DFT (r2SCAN) gives Zn3BeAlAsS4 (P1) an incompressibility of 77 GPa.

r²SCAN+rVV10 predicts that K4S5Sc2 (P21/c) has an incompressibility of 35 GPa.

DFT (r2SCAN) gives CoPt2Sc3 (Cmmm) an incompressibility of 134 GPa.

DFT (r2SCAN) predicts that CdO6Sn2Zn (P-1) has an incompressibility of 139 GPa.

r²SCAN+rVV10 predicts that GeIn2Te6 (C2/c) has an incompressibility of 16 GPa.

DFT (r2SCAN) predicts that C2ScTi (R-3m) has an incompressibility of 206 GPa.

DFT (r2SCAN) predicts that Ba4Ir3O10 (Cmce) has an incompressibility of 108 GPa.

DFT (r2SCAN) gives Zr4TcPd11 (I4/mmm) an incompressibility of 185 GPa.